Formula  Space group  Case  Functional  Remark  Electron effective mass [electron masses]
orthorhombic ordered AuAl0.5Ga0.5Se2  No. 23  -  HSE06+D3(BJ)  -  0.29
monoclinic ordered Sr0.25Ca0.75O3  No. 5  -  vdW-DF3-opt2  -  1.61
LaYO3  Imma  +2% biaxial strain in the (100) plane  HSE06  -  0.62
rhombohedral CdPb3S2Se2  No. 160  ε_biax = -2.25% in the (11-20) plane, all other strains zero  r2SCAN  doubtful  0.25
As2SSe2  R-3m  +2.4% uniaxial strain along [11-20]  r2SCAN+D3(BJ)  -  0.15
trigonal Zn2PbCaO2S2  No. 156  -  vdW-DF-cx  -  0.29
tetragonal tetrachloromethane  No. 121  -  r2SCAN+D3(BJ)  -  1.59
KMgCuS2  P2/c  -  PBEsol+D3(BJ)  -  0.75
tetragonal LiAg2SbSe4  No. 121  -  HSEsol  -  0.16
orthorhombic CSe  No. 62  -  HSE06+D3  doubtful  1.37
orthorhombic CH3SiNO  No. 62  -  r2SCAN+rVV10  -  1.05
monoclinic CHN5O3  No. 9  -1.6% strain applied along the [001] axis  r2SCAN+rVV10  doubtful  7.38
Hf3ZrO8  P-4m2  -3% biaxial strain in the (001) plane  vdW-DF-C09  -  1.12
molybdic oxide-II  -  +3% [100]/[010] shear strain  LDA  doubtful  1.06
monoclinic ordered Rb0.5Li0.5AgSe  No. 12  -  r2SCAN+D3(BJ)-ATM  doubtful  0.41
tetragonal Al2LuLaO6  No. 123  -  r2SCAN  -  0.51